DFT results

When the Ti_Ag defect in cubic silver tetracyanoborate (#215) (sublattice concentration 1/4) is calculated with vdW-DF-cx, the cell spin magnetic moment is 1 Bohr magnetons and the largest atomic spin magnetic moment is 0.712 Bohr magnetons.